First-principles data

We ran r²SCAN+rVV10 on PbY₂I₂ (R3̄m) and found that its total magnetic moment per atom is 0.00 μB per atom.